First-principles data

Calculations on CsRbCl2 in P4/mmm, #123 with PBEsol (remark: without LO-TO splitting) yield a top zone-centre optical mode of 130 cm^-1.

Calculations on Cu3In in Pm-3m, #221 (on the lattice of Ag3In) with PBEsol (remark: without LO-TO splitting) yield a top zone-centre optical mode of 98 cm^-1.